Task: estimate the HSE06 on r2SCAN geometries result for an O atom (bonded to 2 Ga and 1 Zn; 3.09 Å from the defect) at interstitial H (charge +1; as a hydroxyl; nearest metals Zn at 2.3 Å, Zn at 2.4 Å, Ga at 2.5 Å, Ga at 2.8 Å and In at 3.2 Å) in amorphous InGaZnO4 (cooled at 270 K/ps) (remark: such values missed their lab check; a learned potential made the glass).
Answer: quadrupole coupling C_Q of ¹⁷O 4.91 MHz